Computed values

a bilayer of α-In2Se3-type In2S3 (fourfold side down) on α-In2Se3-type In2S3 (fourfold side up) sliding from AcBbA BcCaB to AcBbA CaAbC stacking, at -4% biaxial strain, sites lettered from the bottom, anions in capitals by optB86b-vdW (remark: not checked against measurements; a layer's own planes slip at some shifts, so it may keep its form only by symmetry) → lattice constant (fixed at the lone layer's with this strain) 3.727 Å, change in the electrostatic potential step (vacuum above minus below) 9.3 mV, switchable 2D polarization (half the magnitude of the change in the vertical dipole per area) 0.041 pC/m
a parallel bilayer of GaS sliding from AbbA BccB to AbbA CaaC stacking, at +4% biaxial strain, sites lettered from the bottom, anions in capitals by rev-vdW-DF2 (remark: not checked against measurements) → lattice constant (fixed at the lone layer's with this strain) 3.744 Å, change in the electrostatic potential step (vacuum above minus below) 1.1 mV, switchable 2D polarization (half the magnitude of the change in the vertical dipole per area) 0.005 pC/m, peak interlayer shear stress 328 MPa, 2D elastic constant C11 of one layer 63.8 N/m, 2D elastic constant C12 of one layer 9.9 N/m